Simulation summary

compound  case  functional  remark  result
gaseous Cu(dmap)2  name: bis(1-dimethylamino-2-propoxo)copper  PBE0-D3(BJ)//ωB97X-D3(BJ)  not checked against measurements  VIE 6.85 eV; adiabatic ionization energy (AIE) 6.48 eV; AEA (anion rearranges) 0.79 eV
gaseous TiCl4(OH2)  name: aquatetrachlorotitanium  r2SCAN-D4//ωB97X-D3(BJ)  not checked against measurements  VIE 10.47 eV; adiabatic ionization energy (AIE) 9.87 eV; EA_vert 1.82 eV; adiabatic electron affinity Eea 2.44 eV; vertical detachment energy of the anion 2.83 eV
gaseous InMe3(thf)  name: trimethyl(tetrahydrofuran)indium  ωB97M-V//ωB97X-D3(BJ)  not checked against measurements  VIE 8.45 eV; adiabatic ionization energy (AIE) 7.30 eV
gaseous RhH(PF3)3  name: hydridotris(trifluorophosphine)rhodium  ωB97M-V//ωB97X-D3(BJ)  not checked against measurements  VIE 8.84 eV; adiabatic ionization energy (AIE) 8.31 eV; EA_vert 0.98 eV; adiabatic electron affinity Eea 1.94 eV; vertical detachment energy of the anion 3.04 eV
gaseous InMe2(OSiMe3)  name: dimethyl(trimethylsiloxo)indium  ωB97M-V//ωB97X-D3(BJ)  not checked against measurements  VIE 9.27 eV; adiabatic ionization energy (AIE) 8.53 eV; adiabatic electron affinity Eea 0.69 eV; vertical detachment energy of the anion 1.63 eV
gaseous GeH3(NHtBu)  name: (tert-butylamino)germane  PBE0-D3(BJ)//ωB97X-D3(BJ)  not checked against measurements  VIE 8.37 eV; adiabatic ionization energy (AIE) 7.82 eV
gaseous BaCl  name: barium monochloride  PBE0-D3(BJ)//ωB97X-D3(BJ)  not checked against measurements  VIE 5.01 eV; adiabatic ionization energy (AIE) 4.99 eV; EA_vert 0.88 eV; adiabatic electron affinity Eea 0.93 eV; vertical detachment energy of the anion 0.93 eV
gaseous PdMe2  name: dimethylpalladium  r2SCAN-D4//ωB97X-D3(BJ)  not checked against measurements  VIE 8.22 eV; adiabatic ionization energy (AIE) 8.13 eV; adiabatic electron affinity Eea 0.53 eV; vertical detachment energy of the anion 2.41 eV
gaseous As(tBu)Cl2  name: (tert-butyl)dichloroarsine  PBE0-D3(BJ)//ωB97X-D3(BJ)  -  VIE 9.13 eV
gaseous MgCl(SH)  name: chloro(sulfanyl)magnesium  CCSD(T)//ωB97X-D3(BJ)  not checked against measurements  VIE 9.91 eV; adiabatic ionization energy (AIE) 9.64 eV; EA_vert 0.41 eV; adiabatic electron affinity Eea 0.98 eV; vertical detachment energy of the anion 1.74 eV
gaseous PH(OMe)  name: hydrido(methoxo)phosphorus  CCSD(T)//ωB97X-D3(BJ)  not checked against measurements  VIE 8.09 eV; adiabatic ionization energy (AIE) 7.83 eV; EA_vert 0.52 eV; adiabatic electron affinity Eea 0.84 eV; vertical detachment energy of the anion 1.07 eV
gaseous TiCp(OH)  name: (cyclopentadienyl)(hydroxo)titanium  CCSD(T)//ωB97X-D3(BJ)  not checked against measurements  VIE 6.24 eV; adiabatic ionization energy (AIE) 6.11 eV
gaseous C2HF  name: fluoroacetylene  B2GP-PLYP-D3(BJ)//ωB97X-D3(BJ)  -  VIE 11.35 eV; adiabatic ionization energy (AIE) 11.09 eV
gaseous WF2Cl2  name: dichlorodifluorotungsten  PBE0-D3(BJ)//ωB97X-D3(BJ)  not checked against measurements  VIE 8.65 eV; adiabatic ionization energy (AIE) 8.17 eV; EA_vert 1.07 eV; adiabatic electron affinity Eea 2.34 eV; vertical detachment energy of the anion 2.80 eV
gaseous SnCl(NMe2)2  name: chlorobis(dimethylamido)tin  PBE0-D3(BJ)//ωB97X-D3(BJ)  not checked against measurements  VIE 7.19 eV; EA_vert 1.89 eV; adiabatic electron affinity Eea 2.56 eV; vertical detachment energy of the anion 2.97 eV
gaseous SiH2ClBr  name: bromochlorosilane  r2SCAN-D4//ωB97X-D3(BJ)  this method's mean absolute error is over its lab check's limit  VIE 10.62 eV
gaseous ZrCpBr  name: bromo(cyclopentadienyl)zirconium  CCSD(T)//ωB97X-D3(BJ)  not checked against measurements  VIE 6.43 eV; adiabatic ionization energy (AIE) 6.41 eV; EA_vert 0.76 eV
gaseous Rh(CO)(N2)  name: carbonyl(dinitrogen)rhodium  ωB97M-V//ωB97X-D3(BJ)  not checked against measurements  VIE 7.67 eV; adiabatic ionization energy (AIE) 7.52 eV
gaseous SH(OMe)  name: hydrido(methoxo)sulfur  ωB97M-V//ωB97X-D3(BJ)  not checked against measurements  VIE 9.58 eV; adiabatic ionization energy (AIE) 8.82 eV; adiabatic electron affinity Eea 0.21 eV
gaseous BH(NMe2)  name: (dimethylamido)hydridoboron  B2GP-PLYP-D3(BJ)//ωB97X-D3(BJ)  not checked against measurements  VIE 7.51 eV; adiabatic ionization energy (AIE) 6.31 eV
gaseous Mo(CO)(NO)  name: carbonyl(nitrosyl)molybdenum  PBE0-D3(BJ)//ωB97X-D3(BJ)  not checked against measurements; a ground state's spin is unsure  VIE 7.39 eV; adiabatic ionization energy (AIE) 7.15 eV
gaseous IrCl(CO)3  name: tricarbonylchloroiridium  B2GP-PLYP-D3(BJ)//ωB97X-D3(BJ)  not checked against measurements  VIE 9.35 eV; adiabatic ionization energy (AIE) 9.29 eV; EA_vert 1.27 eV; adiabatic electron affinity Eea 1.56 eV; vertical detachment energy of the anion 1.75 eV
gaseous Ru(EtCp)Et(CO)  name: carbonyl(ethyl)(ethylcyclopentadienyl)ruthenium  B2GP-PLYP-D3(BJ)//ωB97X-D3(BJ)  not checked against measurements  VIE 7.56 eV; adiabatic ionization energy (AIE) 7.03 eV; AEA (anion rearranges) 0.66 eV; VDE of the rearranged anion 1.75 eV
gaseous CFClI  name: chlorofluoroiodomethyl radical  r2SCAN-D4//ωB97X-D3(BJ)  not checked against measurements  VIE 8.60 eV; EA_vert 0.73 eV; adiabatic electron affinity Eea 2.25 eV; vertical detachment energy of the anion 3.17 eV